compound; space group; system; theory; remark; highest phonon wavenumber at q = 0 (without LO–TO splitting) [cm^-1]
V3Mo5; #229; -; PET-OMAD-S (machine-learned potential); without LO-TO splitting; 290
Zr2As; #139; [001] axis strained uniaxially by +2%; HSE; without LO-TO splitting; 309